Computed values

Within DFT (LDA), V_{Si} (q = 0) in ordered Ge₁.₅Si₁.₅N₄ (space group #146) (28-atom cell) is found to have a cell spin magnetic moment of 3.999 Bohr magnetons and a largest local magnetic moment (spin contribution) of 0.474 Bohr magnetons.
Within DFT-HSE06, Ge_{Ga} (next to 1 Ga and 3 S) in GaAlSeS (space group #156) (1 in 8) (remark: doubtful) is found to have a cell spin magnetic moment of 0.500 Bohr magnetons and a largest local magnetic moment (spin contribution) of 0.099 Bohr magnetons.
Al_{Si} (next to 6 Co and 3 Pd) in CoPdSi (space group #189) (1 in 9) was studied in DFT-PBEsol (remark: doubtful), where its cell spin magnetic moment equals 4.606 Bohr magnetons.
Within DFT (LDA), v_{O} (q = 0) (site 6 of 8) in Ti₃VO₈ (space group #6) (24-atom cell) is found to have a cell spin magnetic moment of 4 Bohr magnetons and a largest local magnetic moment (spin contribution) of 1.284 Bohr magnetons.